With HSE06 ΔSCF on r2SCAN+rVV10 geometries, we obtain for a C atom (in C6H16NSi; bonded to 3 H and Si; one of 2 alike) of the adsorbed product of the step O-H* + SiMe3(NEt2) → O-SiMe2(NEt2)* + CH4 on α-cristobalite SiO2(101) with 4.9 single silanols per nm² (coverage 0.61 per nm²) (remark: not checked against measurements; the product may have lower forms) a core-level C 1s binding-energy shift (relative to C bonded to 3 H and Si in gaseous SiMe3(NEt2)) of 0.38 eV.
Calculations on a C atom (bonded to 3 H and C; one of 8 alike) of intact adsorbed Hf(NEt2)4 on Ru(0001) (clean surface) (adsorption density 0.63 nm⁻²) with PBEsol ΔSCF on r2SCAN+rVV10 geometries (remark: not checked against measurements) yield a core-level C 1s binding-energy shift (relative to C bonded to 3 H and C in gaseous Hf(NEt2)4, after adding the adsorbate-free surface's work function) of -0.21 eV.
Calculations on a C atom (bonded to O and Co, and to Rh of the surface; one of 4 alike) of intact adsorbed dicobalt hexacarbonyl tert-butylacetylene on Rh(111) (clean surface) (adsorption density 1.01 nm⁻²) with r2SCAN ΔSCF on r2SCAN+rVV10 geometries (remark: not checked against measurements; partly dissociated, with a bond stretched by over 18%; at best metastable, as a reacted form is lower) yield a core-level C 1s binding-energy shift (relative to C bonded to O and Co in gaseous CCTBA, a mean over 6 such atoms, after adding the adsorbate-free surface's work function) of -2.66 eV, an initial-state part of the C 1s shift (relative to C bonded to O and Co in gaseous CCTBA, a mean over 6 such atoms, after adding the adsorbate-free surface's work function) of -0.02 eV and a final-state (screening) part of the C 1s shift (relative to C bonded to O and Co in gaseous CCTBA, a mean over 6 such atoms, after adding the adsorbate-free surface's work function) of -2.64 eV.
With HSE06 ΔSCF on r2SCAN+rVV10 geometries, we obtain for a C atom (bonded to 2 H, C and Al; one of 3 alike) of intact adsorbed AlEt3 on NH₂/H-terminated Si(100)-(2×1) (one of each per dimer, all NH₂ on the same side of the dimer row) (adsorption density 0.85 nm⁻²) (remark: not checked against measurements) a C 1s binding energy shift relative to C bonded to 2 H, C and Al in gas-phase triethylaluminum of -2.11 eV.
With r2SCAN ΔSCF on r2SCAN+rVV10 geometries, we obtain for a C atom (in C8H20N2OTa; bonded to 2 H, N and C; C-N 1.47 Å, C-C 1.52 Å) of the adsorbed product of the step O-Ta(NtBu)(NEt2)2* + H2O → O-Ta(NtBu)(NEt2)(OH)* + HNEt2 (earlier: Ta(NtBu)(NEt2)3 binds at O-H and loses NEt2 as HNEt2) on OH-terminated amorphous Ta₂O₅ (4.7 OH nm⁻²) (adsorption density 0.79 nm⁻²) (remark: not checked against measurements; one small patch, and a learned potential made the glass; the surface is metastable, as it has a lower form; the product may have lower forms) a core-level C 1s binding-energy shift (relative to C bonded to 2 H, N and C in gaseous Ta(NtBu)(NEt2)3, a mean over 6 such atoms) of -0.04 eV, an initial-state part of the C 1s shift (relative to C bonded to 2 H, N and C in gaseous Ta(NtBu)(NEt2)3, a mean over 6 such atoms) of 0.73 eV and a final-state (screening) part of the C 1s shift (relative to C bonded to 2 H, N and C in gaseous Ta(NtBu)(NEt2)3, a mean over 6 such atoms) of -0.77 eV.
With RPBE ΔSCF on r2SCAN+rVV10 geometries, we obtain for a C atom (bonded to H and 2 C, and to Ti of the surface; C-C 1.36 to 1.48 Å, C-surface Ti 2.74 Å; one of 2 alike) of intact adsorbed pyridine on clean TiN(100) (adsorption density 0.86 nm⁻²) (remark: not checked against measurements) a core-level C 1s binding-energy shift (relative to C bonded to H and 2 C in gaseous pyridine, the lower in binding energy of 2 such, after adding the adsorbate-free surface's work function) of -3.61 eV.
Calculations on C on As's site next to Te on As's site in CuAu-I ordered InGaAs2 in P-4m2 (In and Ga in alternate (001) planes (the real alloy is mostly random), charge 0, atom: C with 2 Ga at 2.00 to 2.03 Å and 2 In at 2.26 Å, part of the defect) with r2SCAN ΔSCF (remark: such values missed their lab check; one k-point can split like atoms by about 0.3 eV) yield a C 1s binding energy minus that of carbon substituting for arsenic in charge state -1 of 0.24 eV, a C 1s BE shift due to initial-state effects, relative to the C-on-As defect at q = -1 of 0.23 eV and a final-state component of the C 1s CLS (vs. C_As with q = -1) of 0.01 eV.
With HSE06 ΔSCF on r2SCAN+rVV10 geometries, we obtain for a C atom (in C2H6N; bonded to 3 H and N; 2.3 Å above the adsorbate-free surface's top heavy atom) of reacted Ti(NMe2)4 (split into C6H18N3Ti (on N and Si) and C2H6N (on Si)) on pristine (0001) facet of β-phase Si₃N₄ (adsorption density 0.67 nm⁻²) (remark: not checked against measurements; the surface is metastable, as it has a lower form; other products may be lower) a carbon 1s core-level binding-energy shift relative to C bonded to 3 H and N in gaseous Ti[N(CH3)2]4, mean of 8 atoms of this kind of 0.16 eV.
Calculations on a C atom (bonded to 2 H, C and Al; C-C 1.54 Å, C-Al 2.00 Å) of intact adsorbed AlEt3 on clean monoclinic ZrO₂(-111) slab (adsorption density 0.75 nm⁻²) with HSE06 ΔSCF on r2SCAN+rVV10 geometries (remark: not checked against measurements) yield a C 1s binding energy shift relative to C bonded to 2 H, C and Al in gas-phase triethylaluminum of -0.91 eV.
With PBEsol ΔSCF on r2SCAN+rVV10 geometries, we obtain for a C atom (bonded to 3 H and C; one of 6 alike) of intact adsorbed W(NtBu)2(NMe2)2 on Mo(110) (clean surface) (adsorption density 0.65 nm⁻²) (remark: not checked against measurements; partly dissociated, with a bond stretched by over 18%; at best metastable, as a reacted form is lower) a core-level C 1s binding-energy shift (relative to C bonded to 3 H and C in gaseous W(NtBu)2(NMe2)2, after adding the adsorbate-free surface's work function) of -0.73 eV.
Calculations on a C atom (in C3H9Si; bonded to 3 H and Si; C-Si 1.88 Å) of reacted SiMe3Cl (split into C3H9Si (on O) and Cl (on Y)) on hydroxylated bixbyite Y₂O₃(111) surface with 3.1 bridging OH groups per nm² (adsorption density 0.52 nm⁻²) with r2SCAN ΔSCF on r2SCAN+rVV10 geometries (remark: not checked against measurements; other products may be lower) yield a C 1s core-electron binding energy shift (ΔCEBE) from the C site with 3 H and one Si as bonded neighbours in an isolated SiMe3Cl molecule of -1.51 eV, an initial-state part of the C 1s shift relative to C bonded to 3 H and Si in gaseous SiMe3Cl of -0.59 eV and a ΔBE_FS(C 1s) vs. C bonded to 3 H and Si in gas-phase (CH3)3SiCl of -0.92 eV.
With RPBE ΔSCF on r2SCAN+rVV10 geometries, we obtain for a C atom (bonded to 3 H and Si; one of 3 alike) of intact adsorbed SiMe3(OH) on clean RuAl(110) (adsorption density 1.00 nm⁻²) (remark: not checked against measurements; the hole is probably overscreened in this small cell; a charge-transfer final state, so the main line may lie higher) a core-level C 1s binding-energy shift (relative to C bonded to 3 H and Si in gaseous SiMe3(OH), after adding the adsorbate-free surface's work function) of -0.04 eV.
With HSE06 ΔSCF on r2SCAN+rVV10 geometries, we obtain for a C atom (bonded to 3 H and Si; one of 3 alike) of intact adsorbed SiMe3(NMe2) on clean hexagonal 4H-SiC(11-20) (adsorption density 0.93 nm⁻²) (remark: not checked against measurements; at best metastable, as a reacted form is lower) a XPS chemical shift of C 1s with respect to C bonded to 3 H and one Si in gaseous (dimethylamino)trimethylsilane of 0.26 eV.
With HSE06 ΔSCF on r2SCAN+rVV10 geometries, we obtain for a C atom (bonded to O and S, and to O of the surface) of intact adsorbed COS on Al₂O₃(0001) (α phase, clean surface) (adsorption density 0.73 nm⁻²) (remark: not checked against measurements; less sure, as electrons probably drifted into a level that the hole pulls down) a C 1s binding energy shift relative to C bonded to O and S in gas-phase COS of -0.84 eV.
Calculations on a C atom (bonded to 4 Si at 1.84 to 1.89 Å; 1.9 Å from the defect's centre; 0.3 Å into the 4H-SiC from the interface) at a Si dangling bond (backed by three C) (charge 0; spin moment 1 μB; 0.3 Å into the 4H-SiC from the interface) in a stack of SiO2 on 4H-SiC(1-100) with r2SCAN ΔSCF on HSE06 geometries (remark: atoms' shifts narrowly missed their lab check; one small model of the interface; the mean of any spin-split line) yield a ΔBE(C 1s) vs. the interior average of defect-free 4H-SiC of 0.17 eV.
Calculations on a C atom (bonded to 3 H and C; one of 2 alike) of intact adsorbed iPrOH on Ir(111) slab with a p(2×2) array of O adatoms in threefold fcc positions (¼ monolayer) (adsorption density 0.98 nm⁻²) with r2SCAN ΔSCF on r2SCAN+rVV10 geometries (remark: not checked against measurements; the hole is probably overscreened in this small cell) yield a core-level C 1s binding-energy shift (relative to C bonded to 3 H and C in gaseous iPrOH, a mean over 2 such atoms, after adding the adsorbate-free surface's work function) of -0.15 eV and a final-state (screening) part of the C 1s shift (relative to C bonded to 3 H and C in gaseous iPrOH, a mean over 2 such atoms, after adding the adsorbate-free surface's work function) of -1.43 eV.
Calculations on a C atom (bonded to 3 H and C) of intact adsorbed BuSH on bare anatase TiO2(101) (coverage 0.86 per nm²) with r2SCAN ΔSCF on r2SCAN+rVV10 geometries (remark: not checked against measurements) yield a core-level C 1s binding-energy shift (relative to C bonded to 3 H and C in gaseous BuSH) of -0.54 eV, an initial-state part of the C 1s shift (relative to C bonded to 3 H and C in gaseous BuSH) of 0.49 eV and a final-state (screening) part of the C 1s shift (relative to C bonded to 3 H and C in gaseous BuSH) of -1.03 eV.
With r2SCAN ΔSCF on r2SCAN+rVV10 geometries, we obtain for a C atom (bonded to H and C, and to 3 Cu of the surface; one of 2 alike) of intact adsorbed C2H2 on Cu(111) (clean surface) (adsorption density 1.14 nm⁻²) (remark: not checked against measurements) a vacuum-referenced C 1s binding-energy shift ΔEb (adsorbate-free work function φ added) from C attached to H and C in gaseous C₂H₂ of -2.95 eV, an initial-state part of the C 1s shift (relative to C bonded to H and C in gaseous C2H2, after adding the adsorbate-free surface's work function) of 1.48 eV and a final-state (screening) part of the C 1s shift (relative to C bonded to H and C in gaseous C2H2, after adding the adsorbate-free surface's work function) of -4.43 eV.
Calculations on a C atom (in C6H18HfN3; bonded to 3 H and N; C-N 1.44 Å) of the adsorbed product of the step Hf(NMe2)4 → Hf(NMe2)3* + NMe2* on Ta(110) (clean surface) (adsorption density 0.81 nm⁻²) with PBEsol ΔSCF on r2SCAN+rVV10 geometries (remark: not checked against measurements; the product may have lower forms; the hole is probably overscreened in this small cell; a charge-transfer final state, so the main line may lie higher) yield a core-level C 1s binding-energy shift (relative to C bonded to 3 H and N in gaseous Hf(NMe2)4, a mean over 8 such atoms, after adding the adsorbate-free surface's work function) of -0.30 eV.
With r2SCAN ΔSCF on r2SCAN+rVV10 geometries, we obtain for a C atom (in C6H14O2Ti; bonded to H, O and 2 C; one of 2 alike) of the adsorbed product of the step O-H* + O-Ti(OiPr)3* → (O)2Ti(OiPr)2* + iPrOH (earlier: Ti(OiPr)4 binds at O-H and loses OiPr as iPrOH) on OH-terminated amorphous InGaZnO₄ (6.9 OH nm⁻²) (adsorption density 0.86 nm⁻²) (remark: not checked against measurements; one small patch, and a learned potential made the glass; the surface is metastable, as it has a lower form; the product may have lower forms) a core-level C 1s binding-energy shift (relative to C bonded to H, O and 2 C in gaseous Ti(OiPr)4) of -0.47 eV, an initial-state part of the C 1s shift (relative to C bonded to H, O and 2 C in gaseous Ti(OiPr)4) of 0.21 eV and a final-state (screening) part of the C 1s shift (relative to C bonded to H, O and 2 C in gaseous Ti(OiPr)4) of -0.68 eV.
Calculations on a C atom (in CF; bonded to F, and to 4 W of the surface) of reacted CF2 (split into CF (on W) and F (on W)) on W(110) (clean surface) (adsorption density 0.88 nm⁻²) with RPBE ΔSCF on r2SCAN+rVV10 geometries (remark: not checked against measurements; other products may be lower) yield an EB(C 1s) + Φ(adsorbate-free surface) − EB(C 1s of C bonded to 2 F in gas-phase CF₂) of -8.60 eV.
Calculations on a C atom (bonded to H, 2 C and O) of intact adsorbed iPrOH on Si₀.₅Ge₀.₅(100)-p(2×2) (clean, asymmetric-dimer model) (adsorption density 0.82 nm⁻²) with r2SCAN ΔSCF on r2SCAN+rVV10 geometries (remark: not checked against measurements; one random arrangement of the alloy; less sure, as electrons probably drifted into a level that the hole pulls down) yield a C 1s BE shift referenced to C bonded to H, O and 2 C in gas-phase iPrOH of -0.10 eV and a final-state (screening) part of the C 1s shift (relative to C bonded to H, O and 2 C in gaseous iPrOH) of -2.09 eV.
With r2SCAN ΔSCF on r2SCAN+rVV10 geometries, we obtain for a C atom (bonded to 3 H and O) of intact adsorbed SiMe3(OMe) on clean monoclinic HfO₂(-111) slab (adsorption density 0.76 nm⁻²) (remark: not checked against measurements) a ΔEb C 1s relative to C bonded to 3 H and O in (CH3)3SiOCH3 vapor of -0.12 eV, an initial-state part of the C 1s shift (relative to C bonded to 3 H and O in gaseous SiMe3(OMe)) of 1.17 eV and a final-state (screening) part of the C 1s shift (relative to C bonded to 3 H and O in gaseous SiMe3(OMe)) of -1.29 eV.
Calculations on a C atom (in C4H13N2OSn; bonded to 3 H and N; one of 4 alike) of the adsorbed product of the step O-Sn(NMe2)3* + H2O → O-Sn(NMe2)2(OH)* + HNMe2 (earlier: Sn(NMe2)4 binds at O-H and loses NMe2 as HNMe2) on hydroxylated bixbyite In₂O₃(111) surface with 3.4 bridging OH groups per nm² (adsorption density 0.56 nm⁻²) with HSE06 ΔSCF on r2SCAN+rVV10 geometries (remark: not checked against measurements; the product may have lower forms) yield a shift in C 1s binding energy from that of C bonded to 3 H and N in tetrakis(dimethylamido)tin(IV) vapour of -1.23 eV.